Computed values

AlGaSb₂ [P4̄m2, no. 115], point defect Cᵢ, alloy with ordered site occupancies | r2SCAN+rVV10 | net atomic charge of C from Bader analysis, defect charge state +1 -1.89 e | net atomic charge of C from Bader analysis, defect charge state 0 -1.90 e | net atomic charge of C from Bader analysis, defect charge state -1 -2.11 e | net atomic charge of C from Bader analysis, defect charge state -2 -2.11 e